Q: What does DFT (r2SCAN) give for LaZrAl4 (F-43m)?
A: The number of 3p electrons per aluminum atom in filled states is 2.2 and the centre of gravity of the occupied Al 3p states with respect to the Fermi energy is -3.31 eV.

Q: What does DFT (r2SCAN) give for In4PtYb (Cmcm)?
A: The number of 5d electrons per ytterbium atom in filled states is 1.8, the centre of gravity of the occupied Yb 5d states with respect to the Fermi energy is -3.34 eV, the number of 4f electrons per ytterbium atom in filled states is 13.8, the centre of gravity of the occupied Yb 4f states with respect to the Fermi energy is -0.33 eV, the number of 5d electrons per platinum atom in filled states is 9.0 and the centre of gravity of the occupied Pt 5d states with respect to the Fermi energy is -3.62 eV.

Task: estimate the r2SCAN+rVV10 shifted to the HSE06 gap result for K2PmSmTe4 (P2/m).
Answer: refractive index n (λ → ∞) 2.52, ε_∞ 6.35, 589 nm refractive index 2.87, zero-frequency electronic birefringence Δn(0) 0.187, Δn(589 nm) 0.358 and direct absorption edge (α = 1 μm⁻¹) 2.66 eV

Q: What does DFT (r2SCAN) give for CoNi5 (P4/mmm)?
A: The slope of ln(magnetic moment) vs. ln(volume) is 0.53 and the hydrostatic bulk modulus is 223 GPa.

Task: estimate the DFT (r2SCAN) result for Zr2MgSc2 (P-3m1) (remark: metallic, and in good metals electrons carry most of the heat).
Answer: B/G 1.85, v_l 5.19 km s⁻¹, sound velocity v_T (shear mode) 2.91 km s⁻¹, mean sound velocity v_m 3.24 km s⁻¹, T_D 334 K and minimal lattice thermal conductivity (k_min) 0.74 W/m·K

Task: estimate the DFT (r2SCAN) result for the 119Sn Mössbauer spectrum of SrZn3Sn2 (C2/m).
Answer: ⟨δ⟩ relative to CaSnO3 or SnO2 1.88 mm/s

Task: estimate the DFT (r2SCAN) result for GaAg2SrGe (I4mm).
Answer: resistivity–mean free path product along the worst axis 17.6 ×10⁻¹⁶ Ω m²

Task: estimate the DFT (r2SCAN) result for Cu2BaSb2 (C2/m).
Answer: ε_2 at 0.5 eV excluding the intraband (Drude) term 11, ε_2 at 0.75 eV excluding the intraband (Drude) term 16, ε_2 at 1 eV excluding the intraband (Drude) term 19, ε_2 at 1.25 eV excluding the intraband (Drude) term 15, ε_2 at 1.5 eV excluding the intraband (Drude) term 16 and ε_2 at 2 eV excluding the intraband (Drude) term 13

Task: estimate the DFT (r2SCAN) result for CaIn2Ge2 (P-3m1).
Answer: volume-normalized absorption cross section of a small nanosphere in water (400–700 nm) 6.8 μm²/μm³ and volume-normalized absorption cross section of a small nanosphere in water (700–1350 nm) 1.3 μm²/μm³

Q: What does DFT (r2SCAN) give for Ag6SeSF2 (P1)?
A: The m*_h (21° off [11−1]) is 0.44 m₀, the m*_h (23° off [101]) is 1.0 m₀ and the m*_h (4° off [1−1−1]) is 4.4 m₀.

Q: What does DFT (r2SCAN) give for NbSr2O4 (I4/mmm)?
A: The Sr-site V_zz is -5.92 ×10²¹ V/m², the EFG asymmetry parameter η at the Sr site is 0.00, the Sr quadrupolar coupling constant C_Q (absolute value) is 43.7 MHz, the highest-frequency Sr NQR line is 7.28 MHz, the Nb-site V_zz is 3.89 ×10²¹ V/m² and the EFG asymmetry parameter η at the Nb site is 0.00.

Task: estimate the DFT (r2SCAN) result for Ag2GdSi2 (I4/mmm).
Answer: number of 3p electrons per silicon atom in filled states 3.2 and centre of gravity of the occupied Si 3p states with respect to the Fermi energy -3.59 eV

Task: estimate the DFT (r2SCAN) result for WCoP2 (P63/mmc).
Answer: average Bader volume of W 14.0 Å^3, average Bader volume of Co 9.5 Å^3 and average Bader volume of P 14.4 Å^3

Q: What does r2SCAN+rVV10 give for C21H14O2Se (P1)?
A: The number of 4p electrons per selenium atom in filled states is 3.8 and the selenium 4p band centre (filled states only, valence band top at zero) is -2.50 eV.

Q: What does r2SCAN+rVV10 give for the 121Sb Mössbauer resonance in Pt2Ba3Sb3 (Cmcm)?
A: The mean IS (vs. InSb) is 0.88 mm/s.

Q: What does DFT (r2SCAN) give for AgCsF5 (Immm)?
A: The electron effective mass along a is 0.049 m₀, the electron effective mass m_e* along the c direction is 17 m₀ and the electron effective mass along [010] is 32 m₀.

Q: What does DFT (r2SCAN) give for Pd2MgLaP2 (P-3m1)?
A: The real part of the dielectric function at 633 nm is 3.6 and the imaginary dielectric function ε_2(633 nm) is 7.2.

Task: estimate the r2SCAN+rVV10 result for KMgAsTe3 (P21/m).
Answer: number of 5s electrons per tellurium atom in filled states 1.9, tellurium 5s band centre (filled states only, valence band top at zero) -10.25 eV, number of 5p electrons per tellurium atom in filled states 4.7 and tellurium 5p band centre (filled states only, valence band top at zero) -1.73 eV

Q: What does hybrid DFT (HSE06) give for Fe3Ni2P6TeO24 (R3)?
A: The calculated E_g^dir is 2.38 eV and the calculated band-gap energy (incl. SOC) is 1.35 eV.

Task: estimate the DFT (r2SCAN) result for InPt5Mg4 (P4/mmm).
Answer: shear modulus 62.1 GPa, modulus of elasticity 162 GPa, Poisson's ratio σ 0.31, crystal density 12.4 g/cm^3, hydrostatic bulk modulus 141 GPa and universal anisotropy index (5G_V/G_R + K_V/K_R − 6) 0.69

Q: What does DFT (r2SCAN) give for La2CdIn5 (I4/mmm)?
A: The number of 5d electrons per lanthanum atom in filled states is 2.6, the centre of gravity of the occupied La 5d states with respect to the Fermi energy is -1.93 eV, the number of 4f electrons per lanthanum atom in filled states is 0.1, the centre of gravity of the occupied La 4f states with respect to the Fermi energy is -1.33 eV, the number of 4d electrons per cadmium atom in filled states is 9.9 and the centre of gravity of the occupied Cd 4d states with respect to the Fermi energy is -9.00 eV.

Q: What does DFT (r2SCAN) give for Cr2Co5Ir (Amm2)?
A: The density of states at the Fermi level with spin-orbit coupling is 0.58 per eV per atom and the cohesive energy with SOC is 4.52 eV per atom.

Q: What does DFT (r2SCAN) give for Th2CdN2Se2 (P42/nmc)?
A: The m_h (∥ ab) is 0.78 m₀ and the c-axis hole mass m_h,c is 1.4 m₀.

Q: What does r2SCAN+U give for Fe4DyBaO7 (P1)?
A: The average Bader volume of Ba is 24.3 Å^3, the average Bader volume of Dy is 13.5 Å^3, the average Bader volume of Fe is 10.8 Å^3 and the average Bader volume of O is 14.2 Å^3.